First-principles data

- CuNiCoSi (space group F-43m, #216), Ir atom occupying a Co lattice site, substituted fraction x = 1/8: PBEsol (remark: doubtful) total spin moment ms of the cell 0.000 μB, largest single-site spin moment (m_max) 0.000 μB, spin polarization P close to the Fermi level -1.54 %